Calculated properties

Formula & Case & Method & Remark & Hf 4f7/2 chemical shift referenced to the substrate's own Hf 4f7/2 line [eV] & Initial-state component of the Hf 4f7/2 binding energy shift with respect to the substrate line [eV] & Hf 4f7/2 XPS shift due to final-state effects, measured from the substrate's own peak [eV] \\
\hline
bare ($\bar{1}$11) surface of monoclinic HfO$_2$ & surface Hf atom (bonded to 6 O, and to O of the adsorbate; 1.3 Å below the adsorbate-free surface's top heavy atom) beside the adsorbed product of the step MoO2Cl2 → MoO2Cl* + Cl*, adsorption density 0.76 nm⁻² & r²SCAN ΔSCF on r²SCAN+rVV10 geometries & its lab check passed, but had no case like this; the product may have lower forms; less sure for a transition metal in a compound & 0.23 & 0.17 & 0.06 \\